| Crystal | Space group | Case | Theory | Result |
|---|---|---|---|---|
| AlB2N3 | Cmc21 | at 8 GPa | DFT (r2SCAN) | longest B bond length in the first coordination shell 1.625 Å; relative volume variation -2.570 % |
| NbZrN | P4/nmm, No. 129 | - | HSE12+SOC | near-Fermi-level density of states (DOS, window half-width ≈ 0.2 eV) 0.425 states/eV per atom |